Calculated properties

Within GGA-PBE, PbCaHf2O6 (space group P4/mmm) (at 1.5 GPa) is found to have a me* of 0.62 m0.
Ge1 Si4 (space group R3̄m) was studied in GGA-PBEsol, where its me* equals 0.26 m0.
Ba1 Ca1 Hf2 O6 (space group Amm2) was studied in r²SCAN, where its me* equals 0.62 m0.
B1 calcium monoselenide (+1.5% strain along [110], no Poisson relaxation) was studied in GGA-PBEsol (remark: doubtful), where its me* equals 0.38 m0.
Al1 Ga1 N2 (space group P3m1) was studied in LDA (VWN), where its me* equals 0.23 m0.
Within r2SCAN+D4, thenardite-type disilver sulfate is found to have a me* of 0.46 m0.
Al7 Ga1 N8 (space group Pmm2) was studied in GGA-PBEsol (remark: doubtful), where its me* equals 0.37 m0.
O8 Si3 Sn1 (space group C2) was studied in mBJ, where its me* equals 1.19 m0.
Within GGA-PBE, Ge1 O4 Sn1 (space group P2₁/c) (biaxial ε∥ = +3%, (001) plane) is found to have a me* of 0.17 m0.
Within LDA, Hf1 O6 Sr2 Ti1 (space group Amm2) is found to have a me* of 1.77 m0.
Within r²SCAN, double perovskite LiSr₂ReO₆ (space group Fm3̄m) (under uniaxial strain of +3% in the [111] direction) is found to have a me* of 0.99 m0.
perovskite gadolinium scandium oxide (under uniaxial strain of +1.5% in the [100] direction) was studied in GGA-PBE (remark: doubtful), where its me* equals 4.30 m0.
Within GGA-PBEsol, Al1 Cu2 Ga1 O4 (space group P3̄m1) (+1% strain along [112̄0], no Poisson relaxation) is found to have a me* of 0.54 m0.
Within GGA-PBE, Cl8 Hf1 Sn1 (space group P2) (remark: doubtful) is found to have a me* of 3.45 m0.
Al1 Ga1 In1 P3 (space group P3m1) was studied in GGA-PBEsol, where its me* equals 0.13 m0.
Al2 Hf1 O6 Pb1 (space group P4/mmm) (under an applied pressure of 4 GPa) was studied in RPBE, where its me* equals 0.51 m0.
Al4 As6 B3 N1 (space group R3m) was studied in r²SCAN, where its me* equals 0.24 m0.
3C-carborundum (space group F4̄3m) (under uniaxial strain of +3% in the [110] direction) was studied in PW91, where its me* equals 0.31 m0. In experiments on unstrained SiC (zincblende, F-43m), the electron mass is 0.31 m_e.
Cl1 O8 Pb2 Se2 V1 (space group P2₁) (under an applied pressure of 2 GPa) was studied in GGA-PBEsol, where its me* equals 2.05 m0.
Mg6 S1 Se4 Te1 (space group P3m1) was studied in GGA-PBEsol, where its me* equals 0.20 m0.
Cd2 Mg2 O7 Zn3 (space group R3m) (under biaxial strain of +2.4% in the (0001) plane, other dimensions fixed) was studied in GGA-PBE (remark: doubtful: the gap is so narrow that the bands may be inverted), where its me* equals 0.13 m0.
Within rSCAN, Ge1 Si7 (space group Amm2) (biaxial ε∥ = -0.5%, (100) plane) (remark: doubtful) is found to have a me* of 0.32 m0.
Within GGA-PBEsol, TiS2 (space group I-42d) is found to have a me* of 1.28 m0. Experimentally, TiS2 (C6, P-3m1) has an electron mass of 1.5 m_e (single crystal, 9e+20 carriers per cm³, 298 K, n-type, Ti-rich).
Within GGA-PBEsol, Cd2 Mg1 Se6 Zn3 (space group P31m) is found to have a me* of 0.10 m0.
Al1 B2 In1 N4 (space group P3m1) was studied in GGA-PBE, where its me* equals 0.38 m0.
Within LDA, sillimanite (Al₂SiO₅) is found to have a me* of 0.41 m0.
Al2 Ga2 O8 Sn1 (space group C2/m) (under biaxial strain of +2% in the (100) plane, other dimensions fixed) was studied in r²SCAN, where its me* equals 0.32 m0.
Ba2 O6 Ti1 Zr1 (space group Amm2) was studied in GGA-PBE, where its me* equals 0.74 m0.
Within GGA-PBE, C8 Ge1 Si7 (space group P3m1) (-2.25% strain along [0001], no Poisson relaxation) is found to have a me* of 0.34 m0.
Within GLLB-SC, vacancy-ordered double perovskite Cs2SnCl6 (space group Fm-3m) (+2.4% biaxial strain in the (001) plane) is found to have a me* of 0.77 m0.
Within GLLB-SC, inverse spinel dizinc stannate (space group Imma) is found to have a me* of 0.27 m0. In experiments on Zn2SnO4 (Fd-3m), the electron mass is 0.23 m_e.
Within LDA, cuprite (red copper oxide) is found to have a me* of 0.96 m0. Experiment gives Cu2O (Pn-3m) an electron mass of 0.99 m_e (cuprite, polaron mass, uncorrected).